DFT results

Compound; System; Functional; Magnetic moment within the CuI's atomic spheres (at 190.18 fs) [μB]; Magnetic moment within the CuI's atomic spheres (at 226.05 fs) [μB]; Magnetic moment within the CuI's atomic spheres (at 261.74 fs) [μB]; Magnetic moment within the CuI's atomic spheres (at 309.57 fs) [μB]; Magnetic moment within the CuI's atomic spheres (at 363.38 fs) [μB]; Magnetic moment within the CuI's atomic spheres (at 429.15 fs) [μB]
clean Cu(111) + 4.6 I/nm²; recoil ejection of CuI from the surface, outward-normal kick to the whole CuI group incl. shared ligands, 9 Cu-Cu and 2 I-Cu bonds to the surface, Cu 2.22 Å below the highest atom, 0.66 nm² cell, 0 K, single trajectory at 6.109 eV recoil; r²SCAN molecular dynamics; 0.00; 0.00; 0.00; 0.00; 0.00; 0.00